Computed values

Within B3LYP-D4/C-PCM, the second intermediate in the aqueous cleavage of the Si-N bond of Si(OH)3-NHSiH3 (a cluster model of silicon nitride) by water (helped by ethylenediamine) (3 further explicit waters, etchant at 1 mol/L, associative path; at this point: adduct) is found to have a d(Si–N) for the bond to the leaving group of 2.084 Å.
A germanium dopant on a silicon site adjacent to an aluminum dopant on a silicon site (Ge_Si–Al_Si) in α-quartz SiO₂ (defect charge of -1) was studied in r2SCAN, where its q_Bader(Si) for one atom 4.1 Å from the defect center equals 3.25 e and its q_Bader(Si) for one atom 4.5 Å from the defect center equals 3.25 e.
Within r2SCAN, an N dangling bond (back-bonded to two Si) near the nitrided SiO₂/Si(001) interface (1.9 Å into the amorphous SiO2 from interface 2, total charge 0, reaction: N-H → bare N + H on a nearby anion) (remark: one path at one site in one model; only H's modes are counted; not checked against measurements) is found to have a ΔZPE of the forward barrier for H of -0.131 eV, a ΔZPE of the forward barrier for D of -0.092 eV, a ZPVE correction to the reverse reaction barrier with H of -0.135 eV, a ΔZPE of the reverse barrier with deuterium of -0.095 eV, a ZPE(final state) − ZPE(initial state), H isotope of 0.004 eV and a zero-point vibrational energy (ZPVE) correction to the energy of reaction, deuterium case of 0.003 eV.
the process e⁻ + Ti(SH)₂ → Ti(SH)⁻ + SH (DEA, gas phase) was studied in CCSD(T)//ωB97X-D3(BJ) (remark: not checked against measurements), where its 0 K thermochemical limit for the reaction equals 2.65 eV.
neutral aqueous hydrolysis of Si(OSiH₃)(OH)₂–OSiH₃ (a cluster mimicking SiO₂) at the Si–O bond (in neat water with 3 additional explicit waters, associative route) was studied in ωB97M-V/C-PCM//B3LYP-D4 (remark: this method missed its lab check), where its reactant-complex free energy at 25 °C, referenced to the free reactants equals 13.6 kJ mol⁻¹, its Gibbs free energy of the first intermediate (adduct) relative to the separated reactants at 25 °C equals 54.0 kJ mol⁻¹, its ΔG(IM2) relative to isolated reactants (adduct, T = 25 °C) equals 96.2 kJ mol⁻¹, its ΔG(INT3, adduct) vs. separated reactants at 25 °C equals 80.0 kJ mol⁻¹ and its G_rel of the product complex (25 °C, reference: infinitely separated reactants) equals 27.2 kJ mol⁻¹.
An O atom (bonded to 1 Ga and 2 Zn; 3.34 Å from the defect) at an O vacancy holding two H (charge +2; as one H on metal and a hydroxyl; the missing O was bonded to 1 In and 3 Zn; nearest metals Zn at 1.9 Å, In at 1.9 Å, Zn at 2.0 Å, Zn at 3.1 Å and Zn at 3.2 Å) in low-density non-crystalline InGaZnO₄ (mass density 4.75 g/cm³) was studied in LAK on r²SCAN geometries (remark: such values missed their lab check; a learned potential made the glass), where its nuclear quadrupole coupling constant C_Q of ¹⁷O equals 4.35 MHz.
Within rev-vdW-DF2, CH₃C(CH₃)NCCH₂ on the Si-terminated (111) surface of CoSi₂ is found to have a Bader net charge Q_ads of -1.12 e, a work function change upon adsorption at one adsorbate per 1.12 nm² of -1.43 eV and a highest harmonic vibrational frequency of the adsorbate of 3052 1/cm.
Within ωB97M-V/SMD//B3LYP-D4 with 12 explicit outer waters, the conversion of [Hf(OH)₆]²⁻ and C₂H₅NO₂ to [Hf(C₂H₄NO₂)(OH)₅]²⁻ and H₂O in the aqueous phase (ligand, in any protonation state: glycinate) (remark: not checked against measurements, and ωB97M-V/SMD's mean absolute error on binding constants is 1.8 log units; a structure keeps a stray imaginary mode) is found to have a log K at 25 °C of 4.2 and a standard Gibbs free energy of reaction at 25 °C of -24.2 kJ mol⁻¹.
The reaction [C6H4N3]* + Hf(NMe2)4 → NMe2* + [C6H4N3]Hf(NMe2)3 (Hf(NMe2)4 = tetrakis(dimethylamido)hafnium) at a full inhibitor layer of benzotriazole (bound by benzotriazole + NH2* → C6H4N3* + NH3; 3.4 per nm²), less one molecule per cell, on a-Si₃N₄ with an areal density of 4.3 per nm² for NH₂ and 4.3 per nm² for NH (1.16 nm² periodic slab, gas held at 10 Pa) was studied in transition-state theory on rev-vdW-DF2//r²SCAN+rVV10 (remark: not checked against measurements; from a constrained structure, not a true saddle; its edge-sharing tetrahedra may be unusually reactive; one patch of a glass that a learned potential made; the slab has a lower form; the top may be a constrained point on the way into the layer; with estimated vibrations), where its log10 of the site-normalized net reaction rate in s⁻¹ at 150 °C, with competing channels neglected equals -19.2, its log10 of the site-normalized net reaction rate in s⁻¹ at 250 °C, with competing channels neglected equals -16.9 and its log10 of the site-normalized net reaction rate in s⁻¹ at 350 °C, with competing channels neglected equals -15.2.
the gas-phase dissociation Si(NEtMe)(OMe)3 → Si(NEtMe)(OMe)2 + OCH3 was studied in PBE0-D3(BJ)//ωB97X-D3(BJ) (remark: not checked against measurements), where its energy required to break the bond at T = 0 K equals 4.95 eV.
Within r²SCAN+rVV10, the reaction HF(g) → F(surface) + 1/2 H2(g) on tungsten (110) surface, bare before adsorption, with 1.2 × 10¹⁴ F atoms/cm² adsorbed (0.85 nm^2 surface supercell) (remark: this method missed its lab check) is found to have a mean differential reaction energy over the range from zero to this coverage of -1.30 eV.
An O atom (of a hydroxyl; neighbours Ga at 1.87 Å (which has 4 O), Ga at 2.05 Å (5 O); H at 0.997 Å; 1.0 Å from the defect) at interstitial H (charge +1; as a hydroxyl; nearest metals Ga at 2.2 Å, Ga at 2.5 Å, Ga at 2.7 Å, In at 2.8 Å and Ga at 3.3 Å) in amorphous In-Ga-Zn oxide (In:Ga:Zn = 2:2:1) was studied in HSE06 ΔSCF on r²SCAN geometries (remark: a learned potential made the glass; without the cell's charged background, about 0.2 eV higher per unit of positive charge), where its O 1s XPS binding energy shift vs. the mean over O atoms in the defect-free film equals 1.31 eV.